Computed values

Fe₂Ni₅Al(114) surface (I4/mmm, #139), slab: large | learned potential, on a structure that it relaxed and DFT didn't | E_ads(Cl) from an ML potential on its own relaxed geometry without DFT relaxation: -1.68 eV | MLIP adsorption energy of OH at the MLIP-relaxed geometry, without DFT relaxation: -0.78 eV | machine-learning force field (MLFF) ΔE_ads(Cl) − ΔE_ads(OH) after MLFF relaxation with no DFT refinement: -0.895 eV